According to PBE0-D3(BJ)//ωB97X-D3(BJ), the gas-phase ion-pair formation e⁻ + InMeBr2 → InMeBr⁺ + Br⁻ + e⁻ (remark: not checked against measurements) has a thermochemical threshold energy at 0 K of 6.96 eV.
According to DD-RSH-CAM, substitutional iron on the silicon site (FeSi) in 4H-silicon carbide [P6₃mc, #186] (on the 2b site with 4 C neighbours at a mean 1.89 Å) (remark: this method missed its lab check on levels) has an emission width at 300 K (electron capture at charge 0) of 0.36 eV.